Calculated properties

Within TASK, H interstitial near the amorphous HfO2/amorphous SiO2 interface (1.8 Å deep in the amorphous HfO2 measured from interface #1, number of bonds: 1 to O for charge +1 e, 2 to Hf for charge -1 e) (remark: one site in one model; its depth differs with its charge; the same calculation in HSE06 missed its lab check) is found to have a +1/-1 CTL referenced to the VBM of amorphous HfO2 of 3.41 eV.
an O vacancy with added H near the interface of amorphous HfO2 on amorphous Al2O3 (5.0 Å into the amorphous Al2O3 from interface 1) was studied in DFT-r2SCAN (remark: one site in one model; a metastable level in HSE06; the glass itself may hold the carrier; the same calculation in HSE06 missed its lab check), where its +1/0 CTL referenced to the VBM of amorphous HfO2 equals 3.90 eV and its 0/-1 CTL referenced to the VBM of amorphous HfO2 equals 3.80 eV.